Calculated properties

Crystal & Space group & Case & Theory & Result \\
\hline
ordered IrRh$_2$Al$_{1.5}$Ga$_{1.5}$ & Pmmm & 1/1 SL & DFT-r2SCAN & ρ 11.19 g/cc; mean nearest-neighbour (NN) spacing 2.587 Å; a-axis lattice constant 2.996 Å; cell parameter along the b axis 5.984 Å; lattice constant c 8.994 Å; average nearest-neighbor distance around Ga (CN = 8) 2.599 Å \\
TiRhCu$_2$Ni$_2$ & P$\bar{4}$m2 & 2/2 SL & DFT-r2SCAN & ρ 9.032 g/cc; mean nearest-neighbour (NN) spacing 2.459 Å; a-axis lattice constant 4.684 Å; lattice constant c 6.624 Å; average nearest-neighbor distance around Cu (CN = 6) 2.352 Å; average nearest-neighbor distance around Ni (CN = 6) 2.332 Å \\
CrHfCN & I$\bar{4}$m2 & 1/1 SL & DFT-PBEsol & ρ 10.32 g/cc; mean nearest-neighbour (NN) spacing 2.118 Å; a-axis lattice constant 4.373 Å; lattice constant c 8.632 Å; average nearest-neighbor distance around N (CN = 6) 2.177 Å; average nearest-neighbor distance around C (CN = 6) 2.178 Å \\
Sc4Zn2SeS & Amm2 & 1 + 1 superlattice & DFT-r2SCAN & ρ 4.544 g/cc; mean nearest-neighbour (NN) spacing 2.613 Å; a-axis lattice constant 3.872 Å; cell parameter along the b axis 3.775 Å; lattice constant c 21.08 Å; average nearest-neighbor distance around S (CN = 6) 2.677 Å \\
ordered Mg$_{0.75}$Zn$_{0.25}$Se$_{0.5}$S$_{0.5}$ & Cmm2 & 1/1 SL & DFT-HSE06 & ρ 3.165 g/cc; mean nearest-neighbour (NN) spacing 2.438 Å; a-axis lattice constant 8.103 Å; cell parameter along the b axis 8.136 Å; lattice constant c 5.736 Å; average nearest-neighbor distance around S (CN = 4) 2.444 Å \\
V3Cr3Au2 & R-3 & 2 + 2 superlattice & DFT-PBEsol & ρ 11.01 g/cc; mean nearest-neighbour (NN) spacing 2.396 Å; a-axis lattice constant 6.671 Å; lattice constant c 16.50 Å; average nearest-neighbor distance around V (CN = 14) 2.765 Å; average nearest-neighbor distance around Cr (CN = 14) 2.738 Å \\
ordered Cd$_{0.5}$Hg$_{0.5}$Se & P4/mmm & 1/1 SL & DFT-r2SCAN & ρ 8.354 g/cc; mean nearest-neighbour (NN) spacing 2.858 Å; a-axis lattice constant 4.042 Å; lattice constant c 5.729 Å; average nearest-neighbor distance around Cd (CN = 6) 2.860 Å; average nearest-neighbor distance around Hg (CN = 6) 2.860 Å \\
Mg$_4$RhNiAuAg & P3m1 & 3/3 SL & DFT-r2SCAN & ρ 7.381 g/cc; mean nearest-neighbour (NN) spacing 2.670 Å; a-axis lattice constant 4.464 Å; lattice constant c 22.04 Å; average nearest-neighbor distance around Au (CN = 14) 2.954 Å; average nearest-neighbor distance around Ni (CN = 14) 2.893 Å \\